First-principles data

Formula & Symmetry & System & Functional & Remark & Bulk ballistic conductance per area at 300 K (along [010]) [×10¹⁵ S/m²] \\
\hline
Al3Hf & I4/mmm & D022 structure & PBEsol + non-self-consistent spin-orbit coupling on rescaled r2SCAN geometries & not checked against measurements & 0.514 \\